With LAK on r2SCAN geometries, we obtain for an O atom (of a hydroxyl; neighbours In at 2.14 Å (which has 6 O), In at 2.45 Å (6 O); H at 0.970 Å; 0.97 Å from the defect) at interstitial H (charge -1; as a hydroxyl; nearest metals Zn at 2.5 Å, In at 2.7 Å, Ga at 2.9 Å, In at 3.0 Å and In at 3.0 Å) in a-InGaZnO4 cooled at a rate of 270 × 10¹² K/s (remark: such values missed their lab check; a learned potential made the glass; it may ionize in a larger cell; metals trap two of the electrons, and in HSE06 such forms are almost never as stable as charge +1) a C_Q (e²qQ/h) of ¹⁷O of -6.44 MHz and a quadrupolar asymmetry parameter η_Q of 0.45.